Calculated properties

According to r²SCAN+rVV10, the band of the O-C stretch of CH3 bonded to O (the higher in wavenumber of 2 such; 2 modes per cell) at the reacting site after the step Hf-O-H* + Ti(OMe)4 → Hf-O-Ti(OMe)3* + MeOH (earlier: HfCl4 binds at O-H and loses Cl as HCl, then H2O replaces the grafted group's Cl with OH, releasing HCl (three times)) on alpha-cristobalite SiO$_2$ (101) surface carrying 4.9 × 10¹⁴ single silanols/cm² (cell covering 1.6 square nanometres) (remark: such values missed their lab check in r2SCAN+rVV10; the product may have lower forms) has a ν̃_harm of the band's lowest-wavenumber component of 1146 cm⁻¹, a highest harmonic frequency in the band of 1180 cm⁻¹, a harmonic infrared absorption frequency for surface-normal polarisation of 1147 cm⁻¹ and a harmonic IR band position for light polarized parallel to the surface of 1166 cm⁻¹.

According to r²SCAN+rVV10, the band of the umbrella of CH3 bonded to Si (3 modes per cell) at the reacting site after the step SiMe3(NMe2) → SiMe3* + NMe2* on O/Ru(0001) at θ = 1/4 ML, hcp hollow sites, (2×2) (cell covering 1.0 square nanometres) (remark: such values missed their lab check in r2SCAN+rVV10; the product may have lower forms) has a ν̃_harm of the band's lowest-wavenumber component of 1257 cm⁻¹ and a highest harmonic frequency in the band of 1267 cm⁻¹.